{"compound": "monoclinic TbBiNb2O8", "space_group": "P2", "method": "DFT-r2SCAN", "average volume per atom [Å^3/atom]": 12.7}